Simulation summary

When ordered Hg0.75Zn0.25Se0.25S0.25Te0.5 in Amm2 is calculated with hybrid DFT (HSE06), the directionally averaged hole effective mass (harmonic mean) is 0.086 m_0 and the ΔH_mix relative to Hg3ZnSe2Te2 (Amm2) and Hg3ZnS2Te2 (Amm2) is -2.904 meV atom⁻¹.
When Pt2Mo-type MoNi2 in Immm is calculated with PET-OMat-S (machine-learned potential), the formation energy is -0.09 eV per atom.
When Co2GeSi2W in P4mm is calculated with DFT (PBEsol), the formation energy is -0.18 eV per atom.
We ran DD-PBE0 on BiCl6MgRb in P312 and found that its calculated min. direct gap is 6.545 eV.
When GeNi2Sc2 in Immm is calculated with PET-OMat-S (machine-learned potential), the formation energy is -0.66 eV per atom.
We ran DFT (r2SCAN) on CaGe2Ru2 in I4/mmm (remark: without LO-TO splitting) and found that its highest phonon wavenumber at q = 0 (without LO–TO splitting) is 284 cm-1.
We ran hybrid DFT (HSE06) on ordered Sn0.5Si0.5O2 in Cmmm and found that its calculated min. direct gap is 4.159 eV.
We ran hybrid DFT (HSE06) on CdGaSbSe in R3m (-1% biaxial strain in the (0001) plane) and found that its strain component in the direction normal to (0001) is 0.581 %.